## clean (0001) facet of Co, inhibitor layer of butylphosphonic acid (bound by BuPO3H2 → PC4H10O3* + ½ H2), grafting density 0.7 molecules/nm², 1.47 nm² simulation cell
r2SCAN+rVV10 results
mean interatomic distance of the P-Co bonds to the surface: 2.69 angstrom
mean interatomic distance of the O-Co bonds to the surface: 2.15 angstrom
mean charge of a molecule's largest adsorbed fragment from Bader analysis: -0.69 e
supercell dipole moment change from the uninhibited surface, positive when the positive end points to the vacuum: 0.69 e Å